We ran DFT-r2SCAN on Al2ZnO4 (space group Cmcm) and found that its electron effective mass m* is 0.35 mₑ.
When C6H14N8NiO2 (space group P21/c) (external pressure of 2 GPa) is calculated with rVV10, the electron effective mass m* is 1.60 mₑ.
We ran HSE06+D3 on Hf2Zr2S7Se (space group P3m1) (+2% uniaxial strain along [0001], other dimensions held) and found that its electron effective mass m* is 0.64 mₑ.
We ran DFT-PBEsol on TaO2 (space group I41/a) (+3% shear strain between [110] and [001]) and found that its electron effective mass m* is 1.53 mₑ.
When C2H6Cl5TaTe (space group Cmc21) is calculated with DFT (LDA) (remark: doubtful), the electron effective mass m* is 4.58 mₑ.
When C7H8S (space group P21) (at 2 GPa) is calculated with DFT (LDA), the electron effective mass m* is 1.37 mₑ.
We ran r2SCAN+rVV10 on In2O3 (space group Cmc21) (-3% equibiaxial strain in (001)) and found that its electron effective mass m* is 0.29 mₑ. Experiment gives unstrained In2O3 (cubic, Ia-3) an electron mass of 0.3 m_e.
When CI3F (space group Pnma) (at 3 GPa) is calculated with rVV10 (remark: doubtful), the electron effective mass m* is 1.19 mₑ.
When CsScS2 (space group P63/mmc) (at 1.5 GPa) is calculated with DFT-PBEsol, the electron effective mass m* is 0.50 mₑ.
We ran DFT (LDA) on hexagonal WO3 (space group P6/mmm) (+2% biaxial strain in the (11-20) plane, other dimensions held) and found that its electron effective mass m* is 0.23 mₑ. Experimentally, unstrained WO3 (P21/c) has an electron mass of 0.9 m_e (298 K, approximate value).
When Sn3HfS7Se (space group R3m) (-1.6% equibiaxial strain in (0001)) is calculated with TASK, the electron effective mass m* is 0.42 mₑ.
When B7NP6 (space group I-4m2) is calculated with r2SCAN+D3(BJ), the electron effective mass m* is 0.34 mₑ.
When Ba3CaO4 (space group Cmmm) is calculated with DFT-r2SCAN, the electron effective mass m* is 0.53 mₑ.
We ran DFT-r2SCAN on ordered Mg0.25Cd0.5Hg0.25S (space group I-42m) (+0.8% uniaxial strain parallel to [100]) and found that its electron effective mass m* is 0.18 mₑ.
When InSH (space group Pm) (+2% uniaxial strain parallel to [001]) is calculated with HSE06+D3, the electron effective mass m* is 0.31 mₑ.
We ran DFT-PBEsol on LiSb3O4Br2 (space group Amm2) and found that its electron effective mass m* is 0.55 mₑ.
When C10H8I2N2Ni (space group C2/c) is calculated with r2SCAN+rVV10 (remark: doubtful), the electron effective mass m* is 3.19 mₑ.
When IrMnZrGe (space group F-43m) is calculated with DFT-r2SCAN (remark: doubtful), the electron effective mass m* is 1.95 mₑ.
When C5N4 (space group R3c) is calculated with mTASK (remark: doubtful), the electron effective mass m* is 3.93 mₑ.
We ran HSE06+D3(BJ) on C24H16F4I2N2 (space group P-1) (remark: doubtful) and found that its electron effective mass m* is 5.27 mₑ.
When C10H10O4S2 (space group P-1) (at 2 GPa) is calculated with r2SCAN+D3(BJ), the electron effective mass m* is 1.43 mₑ.
We ran DFT-r2SCAN on Zn4CdMg2O7 (space group R3m) (ε = -4.5% along [0001], all other strain components zero) and found that its electron effective mass m* is 0.24 mₑ.
We ran HSE06+D3(BJ) on C10H12O8 (space group P-1) (external pressure of 4.5 GPa) and found that its electron effective mass m* is 3.67 mₑ.
We ran DFT-PBEsol on EuFCl (space group P4/nmm) (ε = +2% along [001], all other strain components zero) and found that its electron effective mass m* is 0.95 mₑ.